DFT results

According to AM05, In₂AsPS₆ (Pmmn) has a hole mass (harmonic mean over directions) of 0.926 m_e.
At the optB88-vdW level, C₁₀H₁₈Br₂N₄S₂Sn (P1̄) (ε = +2.4% along [010], all other strain components zero) (remark: doubtful: the cells may differ in a second way, such as a distortion that only some of them made, so their differences needn't come from the stated change) shows a hole mass (harmonic mean over directions) of 4.968 m_e.
At the DFT (LDA) level, C₄H₁₂Si (Pnma) (at 4 GPa) shows a hole mass (harmonic mean over directions) of 1.404 m_e.
According to DFT-PBEsol, Mg₂YAsO₆ (R3) (remark: doubtful: two programs disagree under PBEsol) has a hole mass (harmonic mean over directions) of 3.467 m_e.
At the DFT (LDA) level, AsFBr2 (Cm) (on the lattice of AsFCl2) shows a hole mass (harmonic mean over directions) of 1.207 m_e.
According to BEEF-vdW, Ag₃TlZrS₄ (P4̄3m) has a hole mass (harmonic mean over directions) of 0.906 m_e, a shear modulus (Hill average) of 5.24 GPa, a Young's modulus (Hill average) of 14.81 GPa, an elastic constant C11 of 46.80 GPa and an elastic constant C12 of 19.00 GPa.
According to DFT-PBEsol, mercuric selenide (P3₂21) (+2.4% [11̄00] uniaxial strain) (remark: doubtful: two programs disagree under PBEsol) has a hole mass (harmonic mean over directions) of 1.385 m_e. In the lab, unstrained HgSe (zinc blende, F-43m) shows a hole mass of 0.78 m_e (single value).
According to DFT-PBEsol, NaCNS (Pbcm) has a hole mass (harmonic mean over directions) of 2.703 m_e.
At the DFT-PBEsol level, Al₇P₂AsSb₄ (R3m) (constrained to the Ga₇P₂AsSb₄ lattice) shows a hole mass (harmonic mean over directions) of 0.243 m_e.
At the WC level, beta-bismuth trioxide (remark: doubtful) shows a hole mass (harmonic mean over directions) of 2.014 m_e.
At the SCAN+rVV10 level, Mg₄HgPbSe₄Te₂ (Cm) shows a hole mass (harmonic mean over directions) of 1.008 m_e.
According to hybrid DFT (HSE06), RbMgCuTe₂ (I4̄m2) (+3% [110] uniaxial strain) (remark: doubtful) has a hole mass (harmonic mean over directions) of 0.672 m_e.
According to DFT (r2SCAN), KNbO3 (Amm2) (at 5 GPa) (remark: doubtful) has a hole mass (harmonic mean over directions) of 1.461 m_e.
According to rev-vdW-DF2, RbVOBr₄ (C2) (remark: doubtful) has a hole mass (harmonic mean over directions) of 3.987 m_e.
According to mBJ, Sn₃HfO₈ (C222) (remark: doubtful) has a hole mass (harmonic mean over directions) of 3.876 m_e.
According to GLLB-SC, BeZn₄Se₅ (I4̄) (constrained to the BeCd₄Se₅ lattice) has a hole mass (harmonic mean over directions) of 0.287 m_e.